RbBiF4 (No. 166) was studied in DFT (LDA), where its lowest zone-center optical phonon frequency (negative if imaginary) equals 52.99 cm^-1.
Within DFT (PBE), CdHgS2 (No. 31) is found to have a lowest zone-center optical phonon frequency (negative if imaginary) of 24.78 cm^-1.
Within rev-vdW-DF2, LiSbO2 (No. 99) (+1.6% uniaxial strain along [110]) is found to have a lowest zone-center optical phonon frequency (negative if imaginary) of 237.5 cm^-1.
TaPb2CGe2 (No. 156) was studied in PET-OMAD-S (machine-learned potential) (remark: doubtful: it relaxed to a cell whose proportions differ from the given one's by over 8%), where its lowest zone-center optical phonon frequency (negative if imaginary) equals -87.66 cm^-1.